Formula  Space group  System  Theory  Remark  Result
orthorhombic PbV5  Cmmm  -  SOGGA  -  density of electronic states g(E) within roughly 0.2 eV on either side of the Fermi level 0.913 states/eV per atom
orthorhombic ordered V3W0.5Mo0.5  Amm2  -  LDA  -  density of electronic states g(E) within roughly 0.2 eV on either side of the Fermi level 1.365 states/eV per atom
rhombohedral CuEu2Zn  R3m  -  r2SCAN+D3(BJ)  -  density of electronic states g(E) within roughly 0.2 eV on either side of the Fermi level 0.976 states/eV per atom; avg. Fermi velocity v_F 2.726 10⁵ m/s; spin polarization near the Fermi level 48.97 %; isotropic shear modulus μ (Hill approximation) 5.22 GPa; Young's modulus (Voigt–Reuss–Hill average) 14.70 GPa; C11 50.33 GPa
cubic AgPdSnZr  F-43m  -  PBEsol  -  density of electronic states g(E) within roughly 0.2 eV on either side of the Fermi level 0.376 states/eV per atom; avg. Fermi velocity v_F 6.182 10⁵ m/s; C11 139.4 GPa; C12 139.1 GPa; C44 63.29 GPa
monoclinic MoS4Te  P2/m  +1% (100) biaxial strain  LDA  -  density of electronic states g(E) within roughly 0.2 eV on either side of the Fermi level 0.726 states/eV per atom; spin polarization near the Fermi level -1.19 %; maximum local spin moment 0.732 μB
cubic InLiSn  F-43m  -  WC  -  density of electronic states g(E) within roughly 0.2 eV on either side of the Fermi level 0.426 states/eV per atom; avg. Fermi velocity v_F 11.31 10⁵ m/s
cubic BiPd4Sn  F-43m  -  r2SCAN-L  -  density of electronic states g(E) within roughly 0.2 eV on either side of the Fermi level 1.028 states/eV per atom
cubic MgTaZn2  Fm-3m  -  r2SCAN  -  density of electronic states g(E) within roughly 0.2 eV on either side of the Fermi level 0.837 states/eV per atom; avg. Fermi velocity v_F 3.411 10⁵ m/s; direction-averaged ω_p 4.906 eV; product of resistivity and electron mean free path, averaged over directions 8.515 10⁻¹⁶ Ω m²
rhombohedral B2V  R-3m  -  r2SCAN-L  -  density of electronic states g(E) within roughly 0.2 eV on either side of the Fermi level 0.524 states/eV per atom; avg. Fermi velocity v_F 4.022 10⁵ m/s
Si2GeSn  P3m1  at 0.5 GPa  PBEsol  -  density of electronic states g(E) within roughly 0.2 eV on either side of the Fermi level 0.152 states/eV per atom; avg. Fermi velocity v_F 3.893 10⁵ m/s
Fe2Ni3Pt  P4/mmm  -  HSEsol  doubtful: it relaxed to a cell whose proportions differ from the given one's by over 8%  density of electronic states g(E) within roughly 0.2 eV on either side of the Fermi level 0.335 states/eV per atom; spin polarization near the Fermi level -37.72 %; maximum local spin moment 3.417 μB
monoclinic AgCuSn  Cc  at the lattice parameters of AgCuAl  PBEsol  -  density of electronic states g(E) within roughly 0.2 eV on either side of the Fermi level 0.256 states/eV per atom; direction-averaged ω_p 6.537 eV; product of resistivity and electron mean free path, averaged over directions 11.71 10⁻¹⁶ Ω m²
cubic Au2MgSn  Fm-3m  -  vdW-DF-cx  -  density of electronic states g(E) within roughly 0.2 eV on either side of the Fermi level 0.280 states/eV per atom; avg. Fermi velocity v_F 11.33 10⁵ m/s
orthorhombic AgAl7  Cmmm  -  HSE06  doubtful  density of electronic states g(E) within roughly 0.2 eV on either side of the Fermi level 0.287 states/eV per atom
orthorhombic Co4LaPd  Cmmm  -  r2SCAN  -  density of electronic states g(E) within roughly 0.2 eV on either side of the Fermi level 0.623 states/eV per atom; spin polarization near the Fermi level -58.29 %; maximum local spin moment 1.863 μB
cubic CuIn2  Fm-3m  -  r2SCAN  -  density of electronic states g(E) within roughly 0.2 eV on either side of the Fermi level 0.324 states/eV per atom; avg. Fermi velocity v_F 13.11 10⁵ m/s
tetragonal AgCuHf  I4mm  at the lattice parameters of HfAuAg  HSE12s  -  density of electronic states g(E) within roughly 0.2 eV on either side of the Fermi level 0.411 states/eV per atom; avg. Fermi velocity v_F 2.067 10⁵ m/s
orthorhombic AgInSr  Imm2  -0.75% (001) biaxial strain  HSE06  -  density of electronic states g(E) within roughly 0.2 eV on either side of the Fermi level 0.450 states/eV per atom; strain energy per atom 0.754 meV/atom; average in-plane stress (σ_xx + σ_yy)/2 (tensile > 0) -0.498 GPa
tetragonal MgTiZn  P4/nmm  at the lattice parameters of MgHfZn  N12  -  density of electronic states g(E) within roughly 0.2 eV on either side of the Fermi level 0.785 states/eV per atom
tetragonal Ga2GdIr2  I4/mmm  uniaxially strained by +1% along [001]  MS-B86bl  -  density of electronic states g(E) within roughly 0.2 eV on either side of the Fermi level 0.489 states/eV per atom; spin polarization near the Fermi level -9.66 %; maximum local spin moment 6.891 μB; strain energy per atom 0.701 meV/atom; uniaxial stress (tension positive) 0.956 GPa
tetragonal Au3NbW2  P4/mmm  at the lattice parameters of NbW2Ir3  WC  -  density of electronic states g(E) within roughly 0.2 eV on either side of the Fermi level 0.936 states/eV per atom
B2 FeSi  -  -  r2SCAN  -  density of electronic states g(E) within roughly 0.2 eV on either side of the Fermi level 0.284 states/eV per atom; avg. Fermi velocity v_F 1.529 10⁵ m/s
AlNiP  P63/mmc  -  LDA (VWN)  -  density of electronic states g(E) within roughly 0.2 eV on either side of the Fermi level 0.480 states/eV per atom
cubic IrLaYZn  F-43m  -  r2SCAN-L  -  density of electronic states g(E) within roughly 0.2 eV on either side of the Fermi level 0.547 states/eV per atom; avg. Fermi velocity v_F 5.633 10⁵ m/s
cubic MnPbPd2  Fm-3m  -  optB86b-vdW  -  density of electronic states g(E) within roughly 0.2 eV on either side of the Fermi level 0.520 states/eV per atom; avg. Fermi velocity v_F 5.896 10⁵ m/s; spin polarization near the Fermi level -9.24 %; maximum local spin moment 3.905 μB
δ′-Ti2N  I41/amd  -  MN15-L  -  density of electronic states g(E) within roughly 0.2 eV on either side of the Fermi level 0.367 states/eV per atom
orthorhombic Ba2HfP4Rh2Ti  C222  -  AM05  -  density of electronic states g(E) within roughly 0.2 eV on either side of the Fermi level 0.421 states/eV per atom
rhombohedral F6FeHf  R-3m  -  r2SCAN+rVV10  doubtful: the run may have ended in a false, metastable or unconverged electronic or spin state  density of electronic states g(E) within roughly 0.2 eV on either side of the Fermi level 0.657 states/eV per atom; spin polarization near the Fermi level -100 %
β-Sn  I4_1/amd  uniaxially strained by +1% along [100]  optB88-vdW  -  density of electronic states g(E) within roughly 0.2 eV on either side of the Fermi level 0.546 states/eV per atom; avg. Fermi velocity v_F 11.53 10⁵ m/s; strain energy per atom 0.418 meV/atom; uniaxial stress (tension positive) 0.366 GPa
tetragonal AgAuGe2Sr  I-4m2  -  r2SCAN+SOC  -  density of electronic states g(E) within roughly 0.2 eV on either side of the Fermi level 0.298 states/eV per atom
1T-S2V  -  uniaxially strained by +2.4% along [11-20], zero transverse strain  LDA  -  density of electronic states g(E) within roughly 0.2 eV on either side of the Fermi level 0.704 states/eV per atom; avg. Fermi velocity v_F 3.309 10⁵ m/s; maximum local spin moment 0.000 μB; spin polarization near the Fermi level 3.76 %
orthorhombic La2PdRh  Amm2  -  HSE06  -  density of electronic states g(E) within roughly 0.2 eV on either side of the Fermi level 0.559 states/eV per atom; avg. Fermi velocity v_F 5.065 10⁵ m/s